Simulation summary

When the band of the wag of CH2 bonded to two C (one mode per cell) at the reacting site after the step Si-H* + Si(nPr)Cl3 → Si-Si(nPr)Cl2* + HCl on Si(100)-(2×1):H with one H bonded to each Si of every dimer (cell area 1.2 nm²) is calculated with r2SCAN+rVV10 (remark: the product may have lower forms), the fraction of the band's vibrational character from the assigned motion is 62 %.
When the reaction [C6H6N]* + Mo(PhEt)2 → [C6H6N]Mo(PhEt)* + PhEt (Mo(PhEt)2 = bis(ethylbenzene)molybdenum) at a full inhibitor layer of aniline (bound by aniline → C6H6N* + ½ H2; 4.5 per nm²) on TiN (100), bare (1.78 nm² supercell) is calculated with r2SCAN+rVV10 (remark: not checked against measurements; a structure isn't fully relaxed; from a constrained structure, not a true saddle), the ΔE‡ relative to the separated reactants is 5.56 eV.
We ran r2SCAN-D4//PBE0-D3(BJ) on the gas-phase reaction Ti(C5Me5)(OMe)3 + H2 → Ti(C5Me5)H(OMe)2 + MeOH (remark: not checked against measurements) and found that its ΔH(298 K) of reaction is 133.4 kJ/mol.
We ran r2SCAN+rVV10 on the reaction CH3* + H* → CH4(g) (recombinative desorption) at two neighbouring top atoms (Sc-CH3 and Ga-H) on H/GaN(0001), with the reaction site excluded from the H coverage (θ_H = 0.75 ML, cell area 1.05 nm²) and found that its zero-point correction to the activation barrier is -0.05 eV and its ZPE correction to the reaction energy, with separated products as the final state is 0.08 eV.
We ran GGA-PBEsol on Ag_1 on Cu(111) (remark: the same calculation in r2SCAN+rVV10 missed its lab check on metal adatoms) and found that its Eb of the adatom relative to the free atom (negative = bound) is -2.623 eV.
When the reaction N-H* + SiMe2(NMe2)2 → N-SiMe2(NMe2)* + HNMe2 (SiMe2(NMe2)2 = bis(dimethylamino)dimethylsilane) on AlN(0001) with 3/4 ML NH2 and 1/4 ML NH3 on the top-layer Al atoms (surface cell area 1.00 nm², p = 10 Pa) is calculated with transition-state theory on rev-vdW-DF2//r2SCAN+rVV10 (remark: this method missed its lab check on sticking probabilities; the polar slab has an unscreened field), the Arrhenius activation energy of the reaction from the adsorbed state at 250 °C is 2.49 eV, the log10 k_fwd (k_fwd in s⁻¹, adsorbed reactant) at 250 °C is -15.1 and the log10 of the reactive sticking probability at 250 °C is -28.9.
We ran PBEsol on HSE06 geometries on the Ge_Zr defect in m-ZrO2 (charge +1, spin 1/2, about C1 symmetry, nucleus: Ge with 6 O at 1.85 to 2.18 Å, part of the defect, 2.88 Å from the atom with the most spin) (remark: the isotropic part lacks core polarization) and found that its isotropic ⁷³Ge hyperfine constant is 0.77 MHz and its b(⁷³Ge) (hyperfine tensor with A∥ = a + 2b) is -0.09 MHz.
When an In atom (bonded to 6 O; 3.82 Å from the defect) at an O vacancy holding one H (charge +1; as H on metal; the missing O was bonded to 1 In and 3 Zn; nearest metals Zn at 1.7 Å, Zn at 1.9 Å, In at 2.2 Å, Zn at 2.5 Å and Ga at 3.6 Å) in amorphous In-Ga-Zn oxide (In:Ga:Zn = 1:1:4) is calculated with r²SCAN (remark: such values missed their lab check, which had only other elements; a learned potential made the glass), the ¹¹⁵In quadrupolar coupling constant C_Q is 89 MHz and the asymmetry parameter η of the electric field gradient tensor is 0.30.
We ran HSE on the Ti_i defect in wurtzite GaN (charge +1, spin 3/2, about C3v symmetry, nucleus: Ga with 4 N at 1.94 to 1.95 Å, 5.63 Å from the atom with the most spin, mean of 3 alike) (remark: the ground state is unsure) and found that its ⁶⁹Ga quadrupolar coupling constant CQ is 2.38 MHz, its ηQ is 0.71 and its net unpaired spin inside the atomic Voronoi polyhedron is 0.001 electrons.
When the decomposition of CH3CNCH3* to CH3NCCH2* and H* on the Sc/Si-terminated (010) surface of ScSi indexed with c < a < b is calculated with rev-vdW-DF2 (remark: not checked against measurements; the program warned about an electronic state), the ΔE_rxn (species adsorbed separately) is -0.31 eV.
When Mg/O co-doped Al0.67Sc0.33N (4.17% Mg on metal sites, 4.17% O on anion sites) constrained to the flat-layered hexagonal geometry (fully relaxed, single Al30Sc16Mg2N46O2 SQS) is calculated with HSE06 on r2SCAN+rVV10 geometries (remark: this method missed its lab check), the theoretical electronic band gap (counting any defect levels) is 2.85 eV.
We ran r2SCAN+SOC on L12 Ag3In (remark: not checked against measurements) and found that its Sharvin conductance per unit area through the (001) plane is 0.785 ×10¹⁵ S/m², its Sharvin conductance per unit area through the (110) plane is 0.837 ×10¹⁵ S/m², its Sharvin conductance per unit area through the (111) plane is 0.822 ×10¹⁵ S/m² and its average Sharvin conductance per unit area over all plane orientations is 0.816 ×10¹⁵ S/m².
We ran HISS + transition-state theory with a kT/h prefactor on an O vacancy near the amorphous SiO2/β-Ga2O3(-201) interface (1.0 Å into the β-Ga2O3 from interface 1, total charge 0, reaction: the O vacancy + H2 → 2 H on its cations) (remark: one path at one site in one model; not checked against measurements) and found that its log10 kf (kf in s⁻¹, ZPE-corrected) at 125 °C is -11.5, its log10 kf (kf in s⁻¹, ZPE-corrected) at 400 °C is -1.3, its log10(k_reverse [s⁻¹]) at 125 °C, incl. ZPE is -16.1 and its log10(k_reverse [s⁻¹]) at 400 °C, incl. ZPE is -4.0.
When gaseous Mo(MeCp)(CO)2 (name: dicarbonyl(methylcyclopentadienyl)molybdenum) is calculated with B2GP-PLYP-D3(BJ)//ωB97X-D3(BJ), the quartet–doublet electronic energy gap (EQ − ED) is 0.36 eV.
We ran HSE on vacant O site near the boundary between non-crystalline Al2O3 and non-crystalline In3GaZn2O8 (site with 1 Ga, 1 In and 2 Zn neighbors in amorphous In3GaZn2O8, 6.8 Å away from interface 1) (remark: one site in one model) and found that its total spin magnetic moment (q = +1) is 1 μ_B, its shortest distance between Zn atoms on opposite sides of the vacancy, charge state +1 is 2.71 angstrom and its max. Hirshfeld spin per atom (Zn, q = +1) is 0.31 μ_B.
When the aqueous cleavage of the Ge-H bond of Ge(GeH3)2F-H (a cluster model of germanium) by HF2⁻ (3 further explicit waters, etchant at 1 mol/L, associative path) is calculated with ωB97M-V/SMD//B3LYP-D4 (remark: this method missed its lab check; the change with temperature is unreliable; ωB97M-V's barriers for Ge and SiGe are far above those from measured etch rates), the Gibbs free energy of activation ΔG‡ at 80 °C for the greatest climb from the reactants or any previously reached minimum is 128.4 kJ/mol and the log10 of the pseudo-first-order Eyring rate constant per bond in s⁻¹ at 80 °C and 1 mol/L etchant is -6.1.
We ran r²SCAN on interstitial Ti in 4H-SiC (P63mc) (in its lowest form at each charge) (remark: not checked against measurements) and found that its minimum principal component of the elastic dipole tensor, charge state +2, Fermi level at the valence band maximum (positive for expansion) is 8.9 eV, its second-largest principal value of the elastic dipole tensor Pij at q = +2 with the Fermi level at the valence band edge (positive sign for expansion) is 23.0 eV and its largest eigenvalue of the defect force-dipole tensor at charge +2, with the Fermi level at the valence band edge (positive when the defect expands the lattice) is 23.0 eV.
When SiH3(NMe2) adsorbed on chlorinated rutile TiO2(110), with 2.6 terminal Cl and 2.6 bridging Cl per nm² (not dissociated, surface concentration 0.87E14 cm-2) is calculated with r2SCAN+rVV10 (remark: not checked against measurements; depends on the slab's thickness; at best metastable, as a reacted form is lower in r2SCAN+rVV10), the binding energy to the surface (negative if bound) is -0.95 eV.
When gaseous Ni(C2H4)(CO)3 (name: tricarbonyl(ethylene)nickel) is calculated with PBE0-D3(BJ)//ωB97X-D3(BJ) (remark: not checked against measurements), the AEA to a weakly bound anionic complex of fragments is 0.63 eV and the negative-ion vertical detachment energy (ion made up of loosely held fragments) is 1.37 eV.
We ran CCSD(T)//ωB97X-D3(BJ) on the formation of the YCl2(C2H4)⁺/Cl⁻ ion pair in electron collisions with free YCl3(C2H4) molecules (remark: not checked against measurements) and found that its thermochemical threshold Eth(0 K) is 7.92 eV.
When gaseous SiF3(NH2)⁻ (doublet, anion of: aminotrifluorosilane) is calculated with ωB97X-D3(BJ) (remark: the ion is at best metastable), the minimum Si–F distance between central atom and ligand is 1.649 angstrom, the maximum centre-to-ligand Si–F distance is 1.707 angstrom, the Si–N separation is 1.755 angstrom, the smallest angle between two Si–F bonds at the same Si atom is 94 degrees, the ∠(F–Si–F)_max is 168 degrees and the smallest F–Si–N bond angle is 93 degrees.
When Mo(CO)6 adsorbed on a full inhibitor layer of thiophene (bound by thiophene → C4H4S*; 2.7 per nm²), less one molecule per cell, on clean (110) surface of tungsten (surface cell area 1.48 nm², p = 10 Pa) is calculated with transition-state theory on optB88-vdW//r2SCAN+rVV10 (remark: not checked against measurements; with estimated vibrations), the log10 θ_mol,eq (fractional, non-reactive) at 250 °C is -6.9.
We ran harmonic transition-state theory on RPBE//rev-vdW-DF2 on AlFI3* dissociation to AlI3* + F* on the RhAl(110) surface exposing both Al and Rh (remark: an adsorbate has partly split; only an estimate, as no saddle converged; further bonds break past the saddle) and found that its log10(kf/s⁻¹) at 200 °C is -0.9, its log10(kf/s⁻¹) at 300 °C is 1.5 and its log10(kf/s⁻¹) at 400 °C is 3.2.
We ran B3LYP-D4/C-PCM with no outer waters on the water-solvated [Cu(C7H4O3)(H2O)4] complex (octahedral, doublet, ligand bound by 1 carboxyl O and 1 phenolic O; ligand, in any protonation state: salicylate) and found that its maximum harmonic frequency ω_max is 3845 cm⁻¹.
When O interstitial near the SiO2/Si3N4 interface (host a-Si3N4, depth from interface 1: 2.9 Å, bonded neighbors: 2 Si at q = +1, 2 Si at q = -2) is calculated with r²SCAN (remark: one site in one model; a metastable level in HSE06; includes a wider rearrangement of the stack; not converged with the cell's size; the same calculation in HSE06 missed its lab check), the (0/-1) charge transition level above the VBM of amorphous Si3N4 is 2.46 eV and the (-1/-2) charge transition level above the VBM of amorphous Si3N4 is 2.09 eV.
We ran LAK on r2SCAN geometries on a Zn atom (bonded to 4 O; 3.93 Å from the defect) at an O vacancy holding two H (charge 0; as two H on metals; the missing O was bonded to 1 In and 2 Ga; nearest metals Ga at 2.0 Å, Ga at 2.0 Å, In at 2.4 Å, Zn at 2.9 Å and Zn at 3.0 Å) in InGaZnO4 in the amorphous phase (remark: such values missed their lab check; a learned potential made the glass) and found that its ⁶⁷Zn quadrupolar coupling constant C_Q is 28.3 MHz.
We ran harmonic transition-state theory on r2SCAN+rVV10//rev-vdW-DF2 on the decomposition of the NiCl adsorbate to Ni and Cl adatoms on nickel (111) (remark: the same calculation in rev-vdW-DF2 missed its lab check on barriers) and found that its log10(kf/s⁻¹) at 200 °C is 10.9, its log10(kf/s⁻¹) at 300 °C is 11.2, its log10(kf/s⁻¹) at 400 °C is 11.4 and its log10 of the reverse rate coefficient in s⁻¹ per surface site at 300 °C, for unit coverages of the reacting species is 11.4.
We ran PBE0-D3(BJ)/SMD//B3LYP-D4 on the cleavage of the Si–O bond of Si(OH)3-OH by F⁻ in water (extra explicit waters: 3, etchant: 1 M, mechanism: associative) (remark: this method missed its lab check) and found that its ΔG of the reactant complex vs. separated reactants (25 °C) is 4.4 kJ/mol, its G(TS1) − G(separated reactants) for Si–F formation at 25 °C is 42.7 kJ/mol, its relative Gibbs energy of the intermediate adduct (25 °C, separated reactants taken as zero) is 32.6 kJ/mol, its Gibbs energy change from the separated reactants to transition state 2 (Si–O bond scission accompanied by 2 hydrogen transfers) at 25 °C is 72.2 kJ/mol and its relative free energy of the product complex (PC) at 25 °C, with the sum of the isolated reactants set to zero is 18.5 kJ/mol.
We ran r2SCAN+rVV10 on the reaction Hf(NMe2)* + F* + HNMe2(g) → Hf(NMe2)2* + HF(g) at a top Hf atom (originally bonded to 5 F and 1 O) on amorphous HfO2 with 6.7×10¹⁴ F atoms/cm² (1.19 nm² surface cell) (remark: not checked against measurements; one patch of a glass that a learned potential made; the surface is metastable, as it has a lower form) and found that its ligand uptake energy (negative = exothermic) is 0.80 eV.
We ran one-shot HSE06 on r2SCAN+rVV10 orbitals and geometries on a free-standing (001) film of 6 cation layers cut from θ (C2/m) Al2O3 (indexed on a 11.8 × 2.9 × 5.6 Å cell, 2×1 cell, with 1 × (O replaced by 2 F) on each face per 34 Å² cell) (remark: not checked against measurements; the k-mesh can miss a band edge) and found that its E_vac − E_CBM(bulk) averaged over both faces is 2.86 eV.
We ran HSE06 on r2SCAN geometries on an In atom (with a share of the trapped electrons; neighbours O at 2.13, 2.15 and 2.25 Å; nearest metal Zn at 2.82 Å; 5.15 Å from the defect) at an O vacancy holding one H (charge -1; as H on metal; the missing O was bonded to 2 In and 1 Zn; nearest metals In at 1.9 Å, Zn at 2.1 Å, In at 2.2 Å, In at 3.2 Å and Zn at 3.6 Å) in amorphous InZnO_x (In/Zn = 1/1) (remark: such values missed their lab check, which had only other elements; a learned potential made the glass; the structure isn't a minimum in HSE06; it may ionize in a larger cell; metals trap two of the electrons, and in HSE06 such forms are almost never as stable as charge +1) and found that its ¹¹⁵In quadrupolar coupling constant C_Q is 361 MHz and its asymmetry parameter η of the electric field gradient tensor is 0.86.
When F-doped amorphous In-Ga-O (one F_O, In:Ga = 1:2) (at an O site originally bonded to Ga at 1.79 Å, Ga at 1.83 Å, Fermi level at the conduction band minimum, against ½F2 and ½O2) is calculated with HSE (remark: a learned potential made the glass; not checked against measurements; one site in one model), the E_form, charge state +1 is -0.50 eV and the E_form, charge state -1 is -0.53 eV.